{"formula": "Si substituting for Co at the Σ5 (310)[001] symmetric tilt grain boundary in fluorite CoSi2", "case": "GB solute coverage = 1.12 atoms nm⁻²", "xc": "GGA-PBEsol", "remark": "not checked against measurements; a lower structure may exist", "segregation energy from the same sort of site in bulk CoSi₂ (negative if bound) at the most stable site [eV]": -1.22}